## hydroxylated monoclinic HfO2(-111), with 2.3 terminal OH, 2.3 bridging OH and 2.3 H2O per nm², C atom (in C9H17N2Zr; bonded to H, 2 C and Zr; one of 5 alike) of the adsorbed product of the step O-H* + ZrCp(NMe2)3 → O-Zr(C5H5)(NMe2)2* + HNMe2, coverage 0.76 per nm²
r²SCAN+rVV10 results
remark: the product may have lower forms
C-H bond distance: 1.08 Å
shortest C–C bond: 1.41 Å
d_max(C–C): 1.42 Å
C-Zr bond distance: 2.54 Å
vertical position with respect to the top non-H surface atom prior to adsorption: 2.3 Å

## wurtzite AlN [P63mc], Hf on Al's site next to Mg on Al's site, in its lowest form at each charge
HSE results
remark: not checked against measurements
shift of the defect formation energy on -1.5% hydrostatic volume change, q = -1, Fermi level pinned at the valence band maximum: 283 meV
shift of the defect formation energy on +1.5% hydrostatic volume change, q = -1, Fermi level pinned at the valence band maximum: -279 meV
formation energy at -2% (001) biaxial strain relative to the unstrained crystal, charge state -1, Fermi level at the valence band maximum: 819 meV
formation energy at +2% (001) biaxial strain relative to the unstrained crystal, charge state -1, Fermi level at the valence band maximum: -872 meV
change in defect formation energy at -1% strain under uniaxial stress along [100] for charge state -1, most favorable orientation, Fermi level at the VBM: 148 meV
change in defect formation energy at +1% strain under uniaxial stress along [100] for charge state -1, most favorable orientation, Fermi level at the VBM: -159 meV

## amorphous In-Ga oxide (In:Ga = 3:1), O atom (bonded to 2 In and 2 Ga at 1.93 to 2.24 Å), defect-free, quenched sample 7
r²SCAN results
remark: such values missed their lab check; a learned potential made the glass
C_Q(¹⁷O): 1.96 MHz
asymmetry parameter η of the electric field gradient tensor: 0.15

## Al(CH3)2 adsorbed on Al/Sc-terminated Al3Sc(111) precovered with 8.6 Cl per nm², 1.16 nm² cell
RPBE//rev-vdW-DF2 results
remark: the same calculation in rev-vdW-DF2 missed its lab check on clean surfaces; the layer rearranges into a higher form than its reference, and a lower one may exist
formation energy relative to Al(s), CH4(g) and H2(g): 0.98 eV

## a single Ge adatom on bare α-quartz SiO2(0001), closed by siloxane bridges
transition-state theory on rev-vdW-DF2 with r²SCAN+rVV10's prefactor results
remark: the same calculation in r2SCAN+rVV10 missed its lab check on barriers; only a scale, as the barrier is under 3 kT
hopping rate per path in the easiest direction at 400 °C: 1.9e+11 s⁻¹

## gaseous Sn(NH2)2, name: diamidotin
binary-encounter-Bethe (BEB) theory on Hartree-Fock orbitals with an ωB97M-V threshold results
remark: not checked against measurements
electron collisional ionisation rate coefficient in a Maxwellian plasma with kT_e = 2 eV: 5.6e-16 m³/s
electron collisional ionisation rate coefficient in a Maxwellian plasma with kT_e = 5 eV: 1.9e-14 m³/s

## atomic sulfur on Ta(110), S at 1.6 at./nm², strongest binding site
rev-vdW-DF2 results
remark: this method missed its lab check on pure metals
ΔE_ads for H2S(g) + * → S* + H2(g) (negative if exothermic): -3.46 eV

## periclase (MgO), Na_Mg-H_i associate, charge -1, spin 1/2, about C3v symmetry, nucleus: H with 1 Na at 1.84 Å, 3 Mg at 1.86 Å and 4 O at 1.95 to 2.00 Å, part of the defect and with the most spin
PBEsol on HSE06 geometries results
remark: this charge is never the stable one
A_iso(¹H): 1077 MHz
T(¹H) (A∥ = A_iso + 2T): -0.40 MHz
local spin population from Voronoi analysis: 0.479 electrons